Simulation summary

At the r²SCAN level, beta′-MoO<sub>3</sub> (+2% biaxial strain in the (001) plane, other dimensions held) shows an elastic strain energy of 4.608 meV/atom and an average in-plane stress (σ<sub>xx</sub> + σ<sub>yy</sub>)/2 (tensile > 0) of 2.024 GPa.
At the GGA-PBEsol level, monoclinic indium sulfide In<sub>2</sub>S<sub>3</sub> (space group C2/m) (+3% biaxial strain in the (001) plane, other dimensions held) shows an elastic strain energy of 13.93 meV/atom and an average in-plane stress (σ<sub>xx</sub> + σ<sub>yy</sub>)/2 (tensile > 0) of 3.007 GPa.
At the PET-OMat-S+D3(BJ) (machine-learned potential) level, the aluminum antimonide AlSb (+2% biaxial strain in the (111) plane) shows an elastic strain energy of 8.237 meV/atom and an average in-plane stress (σ<sub>xx</sub> + σ<sub>yy</sub>)/2 (tensile > 0) of 2.206 GPa.
At the GGA-PBEsol level, cubic strontium palladium fluoride SrPdF<sub>6</sub> (space group Fm-3m) (+3% biaxial strain in the (001) plane, other dimensions held) shows an elastic strain energy of 13.28 meV/atom and an average in-plane stress (σ<sub>xx</sub> + σ<sub>yy</sub>)/2 (tensile > 0) of 3.219 GPa.
At the r²SCAN level, trigonal rubidium lithium rhodium bromide Rb<sub>2</sub>LiRhBr<sub>6</sub> (space group P-3m1) (+3% uniaxial strain along [11-20], other dimensions held) shows an elastic strain energy of 2.206 meV/atom and a uniaxial tensile stress (negative in compression) of 0.724 GPa.
At the r²SCAN level, tetragonal MgAg<sub>2</sub>SiSe<sub>4</sub> (space group I-42m) (+1.5% uniaxial strain along [001]) shows an elastic strain energy of 0.580 meV/atom and a uniaxial tensile stress (negative in compression) of 0.501 GPa.
According to optB86b-vdW, CsAcSe2 (space group P63/mmc) (-0.8% biaxial strain in the (11-20) plane) has an elastic strain energy of 0.911 meV/atom and an average in-plane stress (σ<sub>xx</sub> + σ<sub>yy</sub>)/2 (tensile > 0) of -0.459 GPa.
According to GFN1-xTB (tight binding), zinc-blende GaN (space group F-43m) (+0.75% uniaxial strain along [111]) has an elastic strain energy of 0.388 meV/atom and a uniaxial tensile stress (negative in compression) of 1.259 GPa.
According to PET-OMAD-S (machine-learned potential), tetragonal copper aluminum tin selenide CuAlSnSe<sub>4</sub> (space group I-4) (+2% biaxial strain in the (001) plane, other dimensions held) has an elastic strain energy of 4.194 meV/atom and an average in-plane stress (σ<sub>xx</sub> + σ<sub>yy</sub>)/2 (tensile > 0) of 1.326 GPa.
At the GGA-PBEsol level, tetragonal lanthanum yttrium vanadium oxide LaYV<sub>2</sub>O<sub>8</sub> (space group I-4) (-2% biaxial strain in the (100) plane) shows an elastic strain energy of 5.941 meV/atom and an average in-plane stress (σ<sub>xx</sub> + σ<sub>yy</sub>)/2 (tensile > 0) of -3.879 GPa.
According to r²SCAN, orthorhombic sodium bismuth hafnium oxide NaBiHf<sub>2</sub>O<sub>6</sub> (space group Imm2) (+1% uniaxial strain along [001]) has an elastic strain energy of 0.695 meV/atom and a uniaxial tensile stress (negative in compression) of 1.693 GPa.
At the GGA-PBEsol level, rhombohedral yttrium molybdenum oxide Y<sub>6</sub>MoO<sub>12</sub> (space group R-3) (+1.5% uniaxial strain along [11-20]) shows an elastic strain energy of 1.464 meV/atom and a uniaxial tensile stress (negative in compression) of 2.328 GPa.
At the MACE-MPA-0+D3(BJ) (machine-learned potential) level, orthorhombic GeSiO<sub>4</sub> (space group Cmmm) (-2% biaxial strain in the (001) plane) shows an elastic strain energy of 10.39 meV/atom and an average in-plane stress (σ<sub>xx</sub> + σ<sub>yy</sub>)/2 (tensile > 0) of -9.944 GPa.
According to DFT-LDA, rhombohedral Hg<sub>5</sub>Se<sub>2</sub>Te<sub>3</sub> (space group R3m) (+1.5% uniaxial strain along [1-100]) has an elastic strain energy of 0.773 meV/atom and a uniaxial tensile stress (negative in compression) of 0.575 GPa.
According to DFT-LDA, trigonal CdZn<sub>5</sub>S<sub>4</sub>Se<sub>2</sub> (space group P3m1) (+4.5% shear strain between [0001] and [11-20]) has an elastic strain energy of 3.317 meV/atom and a stress in shear of 1.146 GPa.
According to r²SCAN, ordered Al$_{0.5}$In$_{0.5}$GaS$_2$Se (space group P1, #1) (+0.8% strain applied along the [010] axis) has an elastic strain energy of 0.220 meV/atom and a uniaxial tensile stress (negative in compression) of 0.371 GPa.
At the r²SCAN+rVV10 level, triclinic In<sub>2</sub>Ga<sub>4</sub>NP<sub>4</sub>As (space group P1) (+1% biaxial strain in the (100) plane) shows an elastic strain energy of 1.996 meV/atom and an average in-plane stress (σ<sub>xx</sub> + σ<sub>yy</sub>)/2 (tensile > 0) of 1.557 GPa.
At the MACE-MPA-0 (machine-learned potential) level, rhombohedral Ga<sub>2</sub>PSb (space group R3m) (+1.2% biaxial strain in the (0001) plane) shows an elastic strain energy of 2.590 meV/atom and an average in-plane stress (σ<sub>xx</sub> + σ<sub>yy</sub>)/2 (tensile > 0) of 1.364 GPa.
At the PET-OMAD-S (machine-learned potential) level, trigonal GeSi<sub>3</sub> (space group P3m1) (-1.2% biaxial strain in the (0001) plane) shows an elastic strain energy of 3.560 meV/atom and an average in-plane stress (σ<sub>xx</sub> + σ<sub>yy</sub>)/2 (tensile > 0) of -2.355 GPa.
At the r²SCAN level, pyrite-type GeN<sub>2</sub> (space group Pa-3) (+0.5% biaxial strain in the (001) plane) shows an elastic strain energy of 0.816 meV/atom and an average in-plane stress (σ<sub>xx</sub> + σ<sub>yy</sub>)/2 (tensile > 0) of 3.026 GPa.
According to r²SCAN, trigonal strontium magnesium nitride SrMg<sub>2</sub>N<sub>2</sub> (space group P-3m1) (-0.75% uniaxial strain along [1-100]) has an elastic strain energy of 0.491 meV/atom and a uniaxial tensile stress (negative in compression) of -1.344 GPa.
At the r²SCAN level, orthorhombic GeSi<sub>2</sub> (space group Imma) (-3% biaxial strain in the (001) plane, other dimensions held) shows an elastic strain energy of 27.09 meV/atom and an average in-plane stress (σ<sub>xx</sub> + σ<sub>yy</sub>)/2 (tensile > 0) of -7.270 GPa.
At the MACE-MPA-0 (machine-learned potential) level, cubic double perovskite Sr<sub>2</sub>AlNbO<sub>6</sub> (+2% biaxial strain in the (001) plane) shows an elastic strain energy of 8.549 meV/atom and an average in-plane stress (σ<sub>xx</sub> + σ<sub>yy</sub>)/2 (tensile > 0) of 5.381 GPa.
According to PET-OMAD-S (machine-learned potential), rutile GeO2 (space group P42/mnm) (-0.75% biaxial strain in the (110) plane) has an elastic strain energy of 2.171 meV/atom and an average in-plane stress (σ<sub>xx</sub> + σ<sub>yy</sub>)/2 (tensile > 0) of -4.980 GPa.